Simulation summary

MoW2Ru3Ni6 (space group C2/m) by RPA@r²SCAN -> formation energy 0.01 eV/atom
SrNi$_{2}$Ga$_{3}$ (space group P6/mmm, #191) by GGA-PBEsol -> formation energy -0.42 eV/atom
CaLa$_{2}$Li$_{3}$ (space group P4/mmm, #123) by GGA-PBEsol -> formation energy 0.13 eV/atom
Fr$_{2}$RbBiF$_{6}$ (space group Fm$\bar{3}$m, #225) by PET-MAD-S 1.6 (machine-learned potential) -> formation energy -2.85 eV/atom
Y$_{4}$NO$_{3}$ (space group Pm$\bar{3}$m, #221) by HSE -> formation energy -2.65 eV/atom
Ag$_{2}$HgGeTe$_{4}$ (space group I$\bar{4}$2m, #121) by PBEsol+D3(BJ) (remark: doubtful: it includes the strain energy of another functional's geometry) -> formation energy 0.06 eV/atom
GaAl3BAs5 (space group R3m) by SevenNet-l3i5 (machine-learned potential) -> formation energy -0.27 eV/atom
Zr$_{2}$S (space group P$\bar{3}$m1, #164) by vdW-DF-cx -> formation energy -1.28 eV/atom
AgInSn (space group Pmc2$_{1}$, #26) by r²SCAN+D3(BJ) (remark: doubtful: it includes the strain energy of another functional's geometry) -> formation energy 0.04 eV/atom
In8PAs7 (space group R3m) by PET-OMat-S (machine-learned potential) -> formation energy -0.23 eV/atom
Au$_{2}$P$_{2}$Se$_{3}$S (space group P1, #1) by PBEsol+D3(BJ) (remark: doubtful: it includes the strain energy of another functional's geometry) -> formation energy 0.02 eV/atom
Zr$_{3}$C$_{2}$S (space group P6$_{3}$/mmc, #194) by MACE-MPA-0 (machine-learned potential) -> formation energy -1.22 eV/atom
ordered In$_{0.25}$Al$_{0.75}$P (space group P3m1, #156) by GGA-PBEsol -> formation energy -0.46 eV/atom
Nb$_{8}$AlGaGe$_{2}$ (space group P422, #89) by PET-MAD-S 1.6 (machine-learned potential) -> formation energy -0.40 eV/atom
Y$_{6}$InSnC$_{2}$ (space group Fm$\bar{3}$m, #225) by MACE-MPA-0 (machine-learned potential) -> formation energy -0.64 eV/atom
TaVCrRu (space group P4mm, #99) by HSE -> formation energy -0.17 eV/atom
Cs3NaS (space group Pm-3m) by PET-MAD-S 1.6 (machine-learned potential) -> formation energy -0.66 eV/atom
Hf$_{6}$N$_{2}$O (space group P$\bar{3}$1m, #162) by r²SCAN+rVV10 -> formation energy -1.57 eV/atom
ScSnN (space group P$\bar{6}$m2, #187) by TPSS (remark: doubtful: it includes the strain energy of another functional's geometry) -> formation energy -0.83 eV/atom
ScNaTe$_{2}$ (space group R3m, #160) by GGA-PBEsol -> formation energy -1.10 eV/atom
Ca$_{2}$MgZnGa$_{4}$Al$_{2}$ (space group C222, #21) by r²SCAN+SOC -> formation energy -0.42 eV/atom
NaIr$_{3}$B (space group P6/mmm, #191) by PET-OMAD-S (machine-learned potential) -> formation energy 0.05 eV/atom
KIn$_{2}$ (space group Imma, #74) by r²SCAN+SOC -> formation energy -0.28 eV/atom
InAl$_{2}$P$_{2}$Sb (space group Cm, #8) by GGA-PBEsol -> formation energy -0.30 eV/atom
Mg$_{2}$V$_{2}$O$_{7}$ (space group C2/m, #12) by r²SCAN -> formation energy -2.77 eV/atom [lab value: Mg2V2O7 (phase not stated): formation enthalpy -2836 kJ/mol (298 K)]
GaSbAs$_{2}$ (space group R$\bar{3}$m, #166) by HSE -> formation energy 0.02 eV/atom
Ti$_{2}$NbSi$_{2}$ (space group P4/mbm, #127) by rMS-RPBEl -> formation energy -0.75 eV/atom
Hg4MgSe4Te (space group Imm2) by r²SCAN -> formation energy -0.44 eV/atom
CaScRh$_{2}$ (space group P4/mmm, #123) by r²SCAN+SOC (remark: doubtful: it includes the strain energy of another functional's geometry) -> formation energy -0.72 eV/atom
Ag$_{3}$Cu (space group P6$_{3}$/mmc, #194) by GGA-PBEsol -> formation energy 0.08 eV/atom
Sn4GeS5 (space group I4) by r²SCAN+rVV10 (remark: doubtful: it includes the strain energy of another functional's geometry) -> formation energy -0.43 eV/atom
NbAl (space group P21/m) by rev-vdW-DF2 -> formation energy -0.29 eV/atom